At the HISS level, the point defect Zn_Ga (next to 1 In, 1 S and 2 Se) in a sheet of ordered In₀.₂₅Ga₀.₇₅Se₀.₇₅S₀.₂₅ (1 out of 12) (remark: doubtful) shows an EA of 5.26 eV.

According to r²SCAN+D3(BJ), a two-dimensional structure of monoclinic Mo₃S₂Se₄ (Cm, monoclinic) (N = 2 layers) (remark: doubtful) has an EA of 3.88 eV.

At the HSE06 level, a (001)-oriented surface of cubic F₆FeY (Fm3̄m, cubic) (8.2 Å thick film) shows an EA of 5.14 eV.

At the HSE06+D3 level, a two-dimensional structure of orthorhombic AlGaSe₃ (Cmc2₁, orthorhombic) (N = 2 layers) shows an EA of 3.78 eV.

At the PBEsol level, a (100)-oriented surface of tetragonal ordered In₀.₂Al₀.₈P₀.₂Sb₀.₈ (I4̄, tetragonal) (14.4 Å thick film) shows an EA of 4.42 eV.

According to PBEsol, a (001)-oriented surface of tetragonal lanthanum orthoantimonate (I4₁/a, tetragonal) (8.7 Å thick film) has an EA of 4.36 eV.

At the LDA level, a (100)-oriented surface of monoclinic MgO₆Zn₅ (C2/m, monoclinic) (12.8 Å thick film) shows an EA of 4.47 eV.

According to r²SCAN+D3(BJ)-ATM, a sheet of ScAgP2Se6 (P-31c) (4 layers) has an EA of 4.07 eV.

At the BLYP level, the (010) surface of Al2B2N3As (Cm) (6.6 Å film) shows an EA of 3.34 eV.

At the LDA level, a (100)-oriented surface of tetragonal Br₅InNa₄ (I4/m, tetragonal) (14.4 Å thick film) shows an EA of 2.41 eV.

According to PBEsol, a (010)-oriented surface of monoclinic CaRb₂Se₄Zn₂ (C2/m, monoclinic) (6.2 Å thick film) has an EA of 2.93 eV.

At the mBEEF level, a (100)-oriented surface of triclinic Ag₃Br₂Cl₂ (P1̄, triclinic) (7.8 Å thick film) shows an EA of 6.49 eV.

At the HSE12 level, the (010) surface of Ga5P4Sb (Cm) (7.9 Å film) shows an EA of 3.75 eV.

At the HISS+SOC level, a (112̄0)-oriented surface of hexagonal AuCuGa₂O₄ (P6̄m2, hexagonal) (7.5 Å thick film) shows an EA of 3.38 eV.

At the r2SCAN level, a (101̄0)-oriented surface of hexagonal CeSn (P6₃/mmc, hexagonal) (7.5 Å thick film) shows an EA of 4.21 eV.

At the r²SCAN+D3(BJ) level, a (112̄0)-oriented surface of rhombohedral AgCl₃Mg (R3̄, rhombohedral) (13.0 Å thick film) shows an EA of 3.81 eV.

At the HSE06 level, a (001)-oriented surface of orthorhombic scandium(III) telluride (Fddd, orthorhombic) (6.1 Å thick film) shows an EA of 3.83 eV.

According to optPBE-vdW, a (112̄0)-oriented surface of hexagonal PRbZn (P6₃/mmc, hexagonal) (4.1 Å thick film) has an EA of 2.02 eV.

At the r²SCAN+SOC level, the (010) surface of InGa3PSb3 (P1) (10.7 Å film) shows an EA of 4.05 eV.

At the r2SCAN level, a (010)-oriented surface of monoclinic AgCdInSe₃ (Cm, monoclinic) (6.4 Å thick film) shows an EA of 4.22 eV.

According to PBEsol, a two-dimensional structure of ordered Mg₀.₅Zn₀.₅Sn₃O₄ (remark: doubtful) has an EA of 2.56 eV.

According to HISS, the (11-20) surface of KCuTe (P-6m2) (6.6 Å film) has an EA of 2.20 eV.

According to PBEsol, the (100) surface of BaBiS2F (P4/nmm) (10.3 Å film) has an EA of 4.39 eV.

At the TASK level, a two-dimensional structure of trigonal BiSiTe₃ (P3̄1m, trigonal) (1L) shows an EA of 3.22 eV.